First-principles data

We ran EAM (force field) on CuPt4 (space group I4/m) and found that its elastic tensor component C44 is 97.80 GPa, its Poisson's ratio from the Hill-averaged bulk and shear moduli is 0.376, its longitudinal sound velocity v_l (polycrystalline) is 4.327 km/s, its transverse wave speed c_T in a polycrystalline solid is 1.929 km/s and its Debye temperature from elastic constants is 267.9 K. When ordered In0.5Al0.5S (space group C2/c) (at the lattice parameters of InAlSe2) is calculated with HSE12, the computed E_g is 1.5 eV. We ran PBEsol on ZnHfO3 (space group R3c) (+0.75% uniaxial strain along [1-100]) and found that its average volume per atom is 11 Å³ per atom. We ran r²SCAN on MgZn3S2Se2 (space group Pm) and found that its static dielectric constant ε_0 is 9. When LaRh2PdB (space group P4/mmm) is calculated with LAK, the near-Fermi-level density of states (DOS, window half-width ≈ 0.4 eV) is 0.208 states/eV per atom. We ran PET-MAD-S 1.6 (machine-learned potential) on MgLaAg2Zn2 (space group P-3m1) and found that its softest optical mode frequency at q = 0 (negative if unstable) is 56.20 cm-1. When V5Mo (space group P2/m) is calculated with r²SCAN+rVV10, the average volume per atom is 14 Å³ per atom. When Ir2Pt (space group I4/mmm) is calculated with r²SCAN, the ρ(300 K) is 8 μΩ·cm. When HfGeO4 (space group I41/amd) is calculated with mBJ, the electron band mass is 0.56 mₑ. When ScKTe2 (space group P-421m) is calculated with PET-OMAD-S (machine-learned potential), the E_f is -1.0 eV atom⁻¹. When antiperovskite Mg3NSb (at p = 15 GPa) is calculated with PBEsol (remark: doubtful), the static dielectric constant ε_0 is 26. We ran Stillinger-Weber (force field) on Zn4SSe3 (space group P3m1) (-1% biaxial strain in the (0001) plane) and found that its average volume per atom is 22 Å³ per atom.